Within HSE06 hybrid DFT, a 2D sheet of BiSbSeTe2 (+4% biaxial strain in its plane) is found to have a calculated direct band gap of 1.306 eV.